## La₂Pd₆P, (0001) film, thickness ≈ 11 Å, indices referred to the ordered cell, Pt substituted for the outermost Pd
TASK results
vacuum work function: 3.93 eV

## Ag₂Cu₂TeO₆, (010) film, thickness ≈ 9 Å, indices referred to the ordered cell, Cr substituted for the outermost Cu
r2SCAN meta-GGA results
vacuum work function: 3.95 eV

## orthorhombic Sc₃RhCo₂Ge₃ (Amm2, No. 38), (010) facet, 22.1 Å thick
r2SCAN meta-GGA results
vacuum work function: 3.66 eV

## tetragonal Ti₃In (I4/mmm, No. 139), (100) facet, 4.0 Å thick
DFT (PBEsol) results
vacuum work function: 3.81 eV

## orthorhombic W₂Cr (Cmcm, No. 63), (001) facet, 8.7 Å thick
DFT-LDA results
vacuum work function: 5.09 eV

## hexagonal ScAl₂ (P6₃/mmc, No. 194), (10-10) facet, 4.6 Å thick
r2SCAN meta-GGA results
vacuum work function: 3.64 eV

## rhombohedral CoCu₂Al (R3m, No. 160), (11-20) facet, 7.8 Å thick
HSE06 hybrid DFT results
remark: doubtful
vacuum work function: 4.36 eV

## hexagonal Ti₄AlC₂S (P-6m2, No. 187), (11-20) facet, 6.2 Å thick
HSE06 hybrid DFT results
vacuum work function: 3.51 eV

## cubic Mg₂YAg (F-43m, No. 216), (110) facet, 9.9 Å thick
DFT (PBEsol) results
vacuum work function: 3.47 eV

## rhombohedral Hf₂TaSe₆ (R-3, No. 148), sheet, 2 layers thick
r²SCAN+D3(BJ) results
vacuum work function: 4.99 eV

## CuZn3Ga (Cmcm), (010) surface, 5.7 Å film
r2SCAN meta-GGA results
vacuum work function: 4.06 eV

## tetragonal AgCu₇ (P4/mmm, No. 123), (110) facet, 9.2 Å thick
HSE03 results
vacuum work function: 4.20 eV

## rhombohedral Hf₂GaC (R-3m, No. 166), (11-20) facet, 9.8 Å thick
r2SCAN meta-GGA results
vacuum work function: 3.45 eV

## Zr₃Se₄, (001) film, t ≈ 12 Å, outermost Se atoms replaced with S
DFT-LDA results
vacuum work function: 4.89 eV

## TiNbMoCo (Imm2), (010) surface, 6.4 Å film
r2SCAN meta-GGA results
vacuum work function: 4.36 eV

## orthorhombic NbNiAs (Pnma, No. 62), (100) facet, 12.5 Å thick
HSE06 hybrid DFT results
vacuum work function: 5.05 eV

## Hf5Ru4Co (P4/mmm), (101) surface, 9.4 Å film
r²SCAN+rVV10 results
vacuum work function: 3.71 eV

## monoclinic Au₂Ag₃In₂ (C2/m, No. 12), (100) facet, 9.6 Å thick
r2SCAN meta-GGA results
vacuum work function: 4.19 eV

## orthorhombic BaHg₂ (Imma, No. 74), (110) facet, 10.8 Å thick
BEEF-vdW results
vacuum work function: 3.10 eV

## D024 ZrPt3 (P63/mmc), (0001) surface, 16.2 Å film
SG4 results
vacuum work function: 4.92 eV

## orthorhombic BaIrIn₂ (Cmcm, No. 63), (110) facet, 8.2 Å thick
DFT-LDA results
vacuum work function: 3.64 eV

## tetragonal W₅Mo (P4/mmm, No. 123), (101) facet, 12.0 Å thick
HSE06 hybrid DFT results
vacuum work function: 4.02 eV

## monoclinic HfTaTi₂Se₈ (Cm, No. 8), sheet, 1-layer
DFT-LDA results
vacuum work function: 5.34 eV

## CrCo₃, (0001) film, t ≈ 8 Å, outermost Co atoms replaced with Ir
HSE12 results
remark: doubtful: the run may have ended in a false, metastable or unconverged electronic or spin state
vacuum work function: 4.94 eV

## rhombohedral Pt₂Ag₃ (R-3m, No. 166), (10-11) facet, 7.2 Å thick
optB88-vdW results
vacuum work function: 5.01 eV

## monoclinic Hf₃S₂SeTe₃ (Cm, No. 8), sheet, 1-layer
TM results
vacuum work function: 4.79 eV

## tetragonal AgSnBi (I4mm, No. 107), (100) facet, 8.4 Å thick
HSE06 hybrid DFT results
vacuum work function: 4.11 eV

## Sr2IrGe (Amm2), (010) surface, 11.8 Å film
HSE06 hybrid DFT results
vacuum work function: 3.02 eV

## Rh2InSn, (100) film, about 9 Å thick ({110} on the underlying cubic axes), with Fe for the outermost In
DFT (PBEsol) results
vacuum work function: 4.68 eV

## tetragonal Hf₂RuGe₂ (P4/mbm, No. 127), (100) facet, 6.4 Å thick
HSE06 hybrid DFT results
vacuum work function: 4.26 eV

## TiPt, (110) film, ca. 8 Å thick
DFT (PBEsol) results
vacuum work function: 4.37 eV

## monoclinic BaPdIn (C2/m, No. 12), (001) facet, 11.4 Å thick
r2SCAN meta-GGA results
vacuum work function: 2.18 eV